Calculated properties

Task: estimate the r2SCAN meta-GGA result for Mg₂Co (Fm-3m).
Answer: formation energy per atom 0.5 eV/atom